Calculated properties

crystal; system; method; remark; work of separation for the easiest cleavage plane [J m-2]
junction of one Al-terminated and one Al2-terminated θ-CuAl2(110) electrode separated by a layer of N with an areal density of 11.5 atoms nm⁻²; sequence from the lowest layer up, close-packed atomic rows parallel to each other; RPBE; "the same calculation in r2SCAN missed its lab check; an idealized interface; the parted faces rebuild"; 0.86